Measurements on CoSi (P213) find a work function of 4.87 eV (polycrystal). With LDA, we obtain for the (110) surface of CsCl-type CoSi (Pm-3m) (7.8 Å film) (remark: doubtful) a WF of 5.1 eV.

With PBEsol, we obtain for the (010) surface of TiHf2NbC4 (C2/m) (4.8 Å film) a WF of 3.8 eV.

With PBEsol, we obtain for the (11-20) surface of ZnSiP2 (R3m) (5.7 Å film) a WF of 5.4 eV.

With LDA, we obtain for a 2D form of NbW3S4Se4 (R3m) (1-layer) (remark: doubtful) a WF of 5.5 eV.